(0001)-oriented AlN with three-quarters of a monolayer of fluorine atoms, referenced to the topmost aluminum layer, surface Al atom (bonded to F and 3 N; 1.7 Å below the adsorbate-free surface's top heavy atom; one of 3 alike) beside intact adsorbed AlMe3, surface coverage 1.00 nm⁻²; r2SCAN+rVV10 (remark: the slab has an unscreened polarization field; a bond of the surface opens); d_Al-F: 1.66 Å; distance from Al to its nearest bonded N neighbour: 1.89 Å; max. Al-N bond distance: 1.90 Å